Calculated properties

| Crystal | Symmetry | Functional | Calculated E_g^dir [eV] |
|---|---|---|---|
| InAl2PAs2 | Imm2 | r²SCAN | 1.852 |
| tetragonal ordered ZnSe0.25Te0.75 | No. 121 | GGA-PBEsol | 1.165 |